## B diffusion along the (11-24)[1-100] symmetric tilt grain boundary in hcp Ru
DFT (r2SCAN) results
remark: this method missed its lab check
Q ∥ [1-100] (incl. any defect formation): 2.54 eV
Q ∥ [22-4-3] (incl. any defect formation): 2.06 eV
minimum activation energy over directions, referenced to bulk diffusion: 0.30 eV
segregation-corrected activation energy difference, Q_gb + E_seg − Q_bulk (easiest direction): -2.01 eV

## La grain-boundary diffusion in the Σ = 11 (113)[1-10] symmetric tilt GB of FCC Rh
DFT (r2SCAN) results
remark: this method missed its lab check
Q ∥ [1-10] (incl. any defect formation): 3.14 eV
Q ∥ [33-2] (incl. any defect formation): 3.55 eV
minimum activation energy over directions, referenced to bulk diffusion: 0.44 eV
segregation-corrected activation energy difference, Q_gb + E_seg − Q_bulk (easiest direction): -1.31 eV

## tantalum diffusing through bulk copper
RPBE results
remark: the same calculation in r2SCAN missed its lab check
activation enthalpy of diffusion, including any defect formation enthalpy: 1.76 eV